DFT results

r²SCAN gives wurtzite GaN co-doped with Zn (4.17% of cation sites) and Zr (4.17% of cation sites) (single-domain, fully relaxed Ga44Zn2Zr2N48 supercell, one special quasi-random structure) (remark: not checked against measurements) a piezoelectric modulus e33 of 0.85 C m⁻², a piezoelectric modulus e31 of -0.42 C m⁻², a piezoelectric modulus e15 of -0.28 C m⁻² and an e31,f of -0.65 C m⁻². r2SCAN+rVV10 predicts that one Cl2 molecule in glassy SiO2 of low density (saddle-point configuration at one amorphous cell's Si10O10 ring bottleneck, nearest atom 2.81 Å from the center in the gas-free matrix, minimum penetrant–matrix distance Cl–O 2.98 Å) (remark: the glass is a bond-switching model) has a net molecular charge (Bader) of 0.02 e, a bond distance within the molecule of 1.978 Å, a displacement of the most displaced atom of the amorphous host of 0.20 Å and a strain energy stored in the glass of 0.06 eV. r²SCAN predicts that the 90° Shockley partial dislocation in BP (F-43m, no. 216) (Burgers vector 1/6⟨112⟩, line along ⟨110⟩, glide plane (111), core structure: glide set, with the single-period reconstruction, dipole array with cores 16 Å apart) (remark: not checked against measurements) has a minimum Voronoi atomic volume deviation from the bulk value in the B dislocation core of -7.8 % and a max. ΔV/V_bulk of the atomic Voronoi cells at the B core of 7.9 %. HSE06-D3(BJ)//r2SCAN+rVV10 predicts that the reaction H2O(g) → OH* + H* (dissociative adsorption; OH goes to the Si atom and H to the C atom) at an atom of a step's edge and the lower terrace's nearest (bare Si and bare C) on otherwise H-covered 4H-SiC(000-1) with bilayer steps (2.62 nm² cell) (remark: not checked against measurements) has a reaction energy from separated reactants to product of -4.60 eV. transition-state theory on r2SCAN+rVV10 gives the reaction O-H* + MoCl5 → O-MoCl4* + HCl at a full inhibitor layer of (dimethylamino)trimethylsilane (bound by SiMe3(NMe2) + H* → SiC3H9* + C2H7N; 2.7 per nm²) on amorphous Al2O3 film surface with an areal OH density of 7.2/nm² (supercell area 1.11 nm², p_gas = 10 Pa) (remark: not checked against measurements; one patch of a glass that a learned potential made; the slab has a lower form; with estimated vibrations) a log10 of the net rate per site in s⁻¹ at 250 °C, ignoring competing reactions of -5.7, a log10 of the net rate per site in s⁻¹ at 400 °C, ignoring competing reactions of -4.7 and a log10 of the net rate per site in s⁻¹ at 550 °C, ignoring competing reactions of -4.0. r²SCAN gives Ru on Co's site in CoSi2 (Fm-3m) an Ω_rel (supercell size: 192 sites) of 7.4 Å^3, a shortest defect–Si distance of 2.41 Å and a Q_Bader(Ru), defect atom of -1.61 e. r2SCAN+rVV10 on rescaled rev-vdW-DF2 geometries gives Al in place of one Si atom 3.2 Å below the Si-terminated Mo3Si(110) surface (remark: the same calculation in rev-vdW-DF2 missed its lab check on pure metals) an Al-for-Si substitution energy vs. solid aluminum and silicon of 0.25 eV. r²SCAN predicts that Sb_Ge in GeSi3 (P-4m2, no. 115) (atomically ordered alloy) (remark: may be far off, from a poor partition) has a Bader charge on Sb for defect charge state q = +1 of -0.38 e. scalar-relativistic CCSD(T) predicts that a pair of neutral H and Ba atoms in vacuum (ΔE = E_pair − ΣE_atom, lowest electronic state identified) (remark: not checked against measurements) has an interaction energy at a separation of 0.9 Å of 24.39 eV, an interaction energy at a separation of 1 Å of 15.91 eV, an interaction energy at a separation of 1.1 Å of 10.38 eV, an interaction energy at a separation of 1.2 Å of 6.657 eV, an interaction energy at a separation of 1.3 Å of 4.078 eV and an interaction energy at a separation of 1.4 Å of 2.240 eV. harmonic transition-state theory on rev-vdW-DF2 predicts that the reaction NH3* → NH2* + H* on Mo(110) precovered with 1.7 PhEt per nm² (1.75 nm² cell, PhEt: ethylbenzene) (remark: this method missed its lab check on clean surfaces' barriers; the search may have missed a lower arrangement of the layer; any barrier to entering the layer is left out) has a decadic logarithm of the reactive sticking coefficient at 300 °C in the absence of blocking by the layer of -0.8. r2SCAN-D4/SMD//B3LYP-D4 predicts that acid hydrolysis of the Si–N bond in the silicon nitride cluster model Si(NH2)F2-NH2 by H3O⁺ in aqueous solution (associative pathway, 3 additional explicit waters, etchant concentration 1 mol/L) (remark: this method missed its lab check) has a ΔG‡ of TS4 measured from the separated reactants (Si–O bond-forming step, 25 °C) of -52.9 kJ/mol, a free-energy difference at 25 °C (fifth intermediate, an adduct, minus separated reactants) of -84.5 kJ/mol, a Gibbs energy of the fifth transition state relative to the separated reactants (Si-N breaks and H transfer, 25 °C) of -27.4 kJ/mol and a ΔGPC relative to isolated reactants (T = 25 °C) of -119.4 kJ/mol. r²SCAN predicts that an O atom (bonded to 2 Ga and 1 Zn; 1.61 Å from the defect) at an O vacancy holding two H (charge +2; as one H on metal and a hydroxyl; the missing O was bonded to 1 Ga and 2 Zn; nearest metals Ga at 1.8 Å, Zn at 2.5 Å, Zn at 2.8 Å, In at 3.1 Å and Ga at 3.7 Å) in low-density a-InGaZnO4 (ρ = 4.75 g/cm³) (remark: not checked against measurements; a learned potential made the glass; without the cell's charged background, about 0.2 eV higher per unit of positive charge; with the core hole its sign may differ) has an O 1s binding energy shift in the initial-state approximation, relative to the O mean in the pristine film of 1.19 eV and an O 1s binding energy shift in the initial-state approximation, relative to the same atom without the defect of 0.72 eV. harmonic transition-state theory on RPBE//rev-vdW-DF2 predicts that the reaction H2* + I* → HI* + H* on Al-terminated Al3Ta(110) has a log10 of the forward rate constant in site⁻¹ s⁻¹ at 200 °C and unit coverages of -6.5, a log10 of the forward rate constant in site⁻¹ s⁻¹ at 300 °C and unit coverages of -3.6, a log10 of the forward rate constant in site⁻¹ s⁻¹ at 400 °C and unit coverages of -1.6 and a log10 of the reverse rate constant in s⁻¹ at 300 °C, per site at unit coverages of 12.6. HSE06 predicts that the self-trapped-hole peroxide state (q = +2) in a-In-Ga-Zn-O with In:Ga:Zn = 1:3:6 (within a few Å of an O site at the valence band maximum, originally coordinated to one Ga (1.87 Å) and three Zn (1.94, 1.95, 2.24 Å)) (remark: a learned potential made the glass; not checked against measurements, and a related check on crystals missed; one site in one model) has a (+2/0) defect level below the bottom of the conduction band of 1.88 eV and a (+2/0) defect level above the top of the valence band of 0.98 eV. HSE06 gives interstitial Au in beta-Ga2O3 (C2/m) (in the lowest form on its migration path) (remark: not checked against measurements) a minimum principal component of the elastic dipole tensor, charge state +1, Fermi level at the valence band maximum (positive for expansion) of 15.4 eV, an intermediate principal double-force moment of the defect (elastic dipole, positive = expansive), charge +1, Fermi level at the top of the valence band of 21.6 eV and a largest eigenvalue of the defect force-dipole tensor at charge +1, with the Fermi level at the valence band edge (positive when the defect expands the lattice) of 25.7 eV. PBEsol on r2SCAN+rVV10 geometries gives an MFM capacitor at V = 0 (film: Pca21 Hf0.5Zr0.5O2 (001), both electrodes: Mo (110)) (8 cation planes thick, ordered alloy, bcc Mo strained to fit the film, abrupt single-domain model, polarization counted from cubic fluorite, with 1/2 O added for each outermost cation at its top interface, at the bottom electrode) (remark: the same calculation in r2SCAN+rVV10 missed its lab check; includes any change in the interface's bonding) an electron barrier change ΔΦn upon polarization switching (away from the electrode minus toward it) of 0.19 eV. DD-RSH-CAM gives Ag on W's site in 2H-WS2 (P63/mmc) a shortest Ag–S separation, defect charge -2 of 2.53 Å and a displacement of Ag from the lattice site in charge state -2 of 0.27 Å. transition-state theory on r2SCAN+rVV10 gives HfI4 adsorbed on clean Co(0001) (A = 0.84 nm² per cell) an Arrhenius desorption activation energy of the intact molecule at 250 °C of 4.23 eV, a log10(A_des / s⁻¹) for molecular desorption at 250 °C of 17.4, a log10[k_des,mol (s⁻¹)] at 150 °C of -33.1, a log10[k_des,mol (s⁻¹)] at 250 °C of -23.4, a log10[k_des,mol (s⁻¹)] at 350 °C of -16.9 and a log10[k_des,mol (s⁻¹)] at 450 °C of -12.2. HSE06 on r2SCAN geometries predicts that a recoiling Ge atom in Ge (Fd-3m) (bonded to 4 Ge, 144-atom cell at 0 K, kicked along [-1 -0.52 -0.09], 43° from pointing at a bonded neighbour, on a line that passes 1.2 Å from the Ge atom 3.8 Å ahead, one trajectory after a recoil of 17.2 eV) (remark: not checked against measurements) has a trajectory maximum of E_pot − E_pot(perfect crystal) of 15.32 eV. RPBE//rev-vdW-DF2 predicts that the reaction WCl5(g) + 9/2 SiH4(g) → WSi2(s) + 5/2 SiCl2(g) + 9 H2(g) (remark: this method missed its lab check, putting depositions too far uphill) has an electronic contribution to the reaction energy of -0.60 eV, a Gibbs free energy change at 200 °C for gaseous reactants and products each at 1 bar of -4.29 eV, a Gibbs free energy change at 300 °C for gaseous reactants and products each at 1 bar of -4.98 eV and a Gibbs free energy change at 400 °C for gaseous reactants and products each at 1 bar of -5.68 eV. r²SCAN gives W on Ag's site at the top of the slip by 1/6[11-2] on (111) in Ag (Fm-3m) (remark: not checked against measurements) an E_seg at the site nearest the fault plane, negative for binding of 0.061 eV, a segregation energy at the lowest-energy site near the fault (negative = bound) of 0.003 eV and a Δγ per 1% of sites (dilute random solution estimate) of 3.2 mJ/m². LAK on r2SCAN geometries predicts that a Zn atom (bonded to 5 O; 3.05 Å from the defect) at interstitial H (charge -1; as H on metal; nearest metals Zn at 1.6 Å, Zn at 1.9 Å, Zn at 2.8 Å, Zn at 3.0 Å and In at 3.1 Å) in amorphous mixed oxide of indium, gallium and zinc in the atomic proportions 2:1:3 (remark: such values missed their lab check; a learned potential made the glass; the structure isn't a minimum in HSE06; usually not the lowest form at this charge; the sign means little, as η is near 1) has a ⁶⁷Zn NMR quadrupolar coupling parameter C_Q of 34.1 MHz. transition-state theory on rev-vdW-DF2//r2SCAN+rVV10 predicts that the reaction [C5H7O2]* + HfCl4 → Cl* + [C5H7O2]HfCl3* at a full inhibitor layer of acetylacetone (enol) (bound by Hacac → C5H7O2* + ½ H2; 2.7 per nm²) on clean W(110) (supercell area 1.48 nm², p_gas = 10 Pa) (remark: not checked against measurements; a higher saddle may lie on the way; an unconfirmed saddle; with estimated vibrations) has a decadic logarithm of the rate coefficient in s⁻¹ for reaction out of the adsorbed state at 250 °C of 1.8. r2SCAN+rVV10 gives lanthanum-doped Al0.75Sc0.25N, hexagonal BN-like polymorph with planarity enforced, 16.7% cation-site doping (fully relaxed, single Al28Sc12La8N48 SQS) a Q_Bader(Al), mean of 2.48 e, a Q_Bader(La), mean of 1.79 e, a Q_Bader(Sc), mean of 1.88 e and a Q_Bader(N), mean of -2.22 e. ωB97M(2)//PBE0-D3(BJ) gives the gas-phase reaction ZrCl3(NHEt) → ZrHCl3 + HN=CHMe (remark: not checked against measurements) a reaction enthalpy change, ΔH_rxn (298 K) of 225.4 kJ/mol. r2SCAN+rVV10 gives an MFM capacitor at V = 0 (film: Pca21 Hf0.5Zr0.5O2 (111), both electrodes: Ru (0001)) (6 cation planes thick, ordered alloy, hcp Ru strained to fit the film, abrupt single-domain model, polarization counted from cubic fluorite, polarized from bottom to top, with one added H atom just above cation plane 4 from the bottom (by its place in the cubic fluorite), one per 45 Å², neutral cell) (remark: not checked against measurements) a distance from the added H to the nearest O (after relaxation) of 0.97 Å and a distance from the added H to the nearest Hf (after relaxation) of 2.41 Å. RPBE predicts that Ni_Al-V_Al pair in NiAl (Pm-3m, no. 221) (remark: not checked against measurements; its lowest form is Ni vacancy plus 2 × Ni on Al's site) has a pair binding energy for Ni vacancy and 2 × Ni on Al's site (isolated defects minus complex) of 0.23 eV. HSE06 predicts that V_O-Sn_Hf in monoclinic HfO2 (3-fold Hf-coordinated O site, mean distance 2.08 Å, total magnetic moment 1 μB for q = +1 and 0 μB for q = 0) (remark: one charge is never the lowest (negative U); such values missed their lab check) has an emission bandwidth at 0 K for electron capture by a center of charge +1 of 0.49 eV. HSE06-D3//r2SCAN+rVV10 gives GaMe3 adsorbed on fluorinated bixbyite In2O3(111), with 3.4 bridging F per nm² (not dissociated, surface concentration 0.56E14 cm-2) (remark: not checked against measurements; at best metastable, as a reacted form is lower in r2SCAN+rVV10) a ΔE_ads (negative means binding) of -1.40 eV. r2SCAN ΔSCF on HSE06 geometries gives a Ga atom (bonded to 3 O at 1.82 to 1.87 Å and 1 N at 1.97 Å; bonded to the added N; 6.7 Å into the amorphous InGa3Zn2O8 from the interface) at an O vacancy with added N (charge +1; 6.7 Å into the amorphous InGa3Zn2O8 from the interface) in a stack of amorphous HfO2 on amorphous InGa3Zn2O8 (remark: atoms' shifts narrowly missed their lab check; one small model of the interface; includes a wider rearrangement of the stack) a ΔBE(Ga 2p) vs. the interior mean of defect-free amorphous InGa3Zn2O8 of 0.12 eV. r2SCAN + T-matrix and Boltzmann transport gives Mg_Si in beta-Si3N4 (defect charge -2, conc. 1E20 cm-3, w/o free-carrier scattering, directional avg.) (remark: this method missed its lab check on dopants that give free carriers; the defect's scattering is probably a little low; this method makes the pure crystal's conductivity far too high) a κph at room temperature for a 20 nm phonon-boundary scattering length of 17.9 W m-1 K-1, a κph at room temperature for a 100 nm phonon-boundary scattering length of 35.6 W m-1 K-1 and a κph at room temperature for a 1000 nm phonon-boundary scattering length of 67.6 W m-1 K-1. r2SCAN-D4//ωB97X-D3(BJ) gives the gas-phase dissociative electron attachment e⁻ + BCl(NMe2) → BCl⁻ + NMe2 (remark: not checked against measurements) a thermochemical onset at 0 K of 3.66 eV.